DFT results

Sc-Zn compound Sc3Zn4 (space group I4/mmm) / DFT-PBEsol / elastic constant C33: 124.0 GPa / elastic constant C44: 70.02 GPa / polycrystalline Poisson's ratio ν (Hill average): 0.253 / polycrystalline longitudinal sound velocity: 5.127 km s⁻¹ / polycrystalline shear wave velocity: 2.949 km s⁻¹ / Debye temperature ΘD from the average sound velocity: 375.9 K
Sr-Ca-Zn compound Sr4CaZn (space group P4/mmm) / HSEsol / elastic constant C33: 20.98 GPa / elastic constant C44: 9.74 GPa / polycrystalline Poisson's ratio ν (Hill average): 0.290 / polycrystalline longitudinal sound velocity: 2.971 km s⁻¹ / polycrystalline shear wave velocity: 1.617 km s⁻¹ / Debye temperature ΘD from the average sound velocity: 152.5 K
lutetium indium oxide (LuInO3) (space group R3c), at the lattice parameters of LuBiO3 / DFT-r2SCAN / elastic constant C33: 141.1 GPa / elastic constant C44: 42.99 GPa / polycrystalline Poisson's ratio ν (Hill average): 0.233 / polycrystalline longitudinal sound velocity: 4.377 km s⁻¹ / polycrystalline shear wave velocity: 2.584 km s⁻¹ / Debye temperature ΘD from the average sound velocity: 343.8 K
Cu-Pb compound Cu6Pb (space group R-3m) / DFT-r2SCAN / elastic constant C33: 97.89 GPa / elastic constant C44: 27.73 GPa / polycrystalline Poisson's ratio ν (Hill average): 0.409 / polycrystalline longitudinal sound velocity: 3.557 km s⁻¹ / polycrystalline shear wave velocity: 1.397 km s⁻¹ / Debye temperature ΘD from the average sound velocity: 196.3 K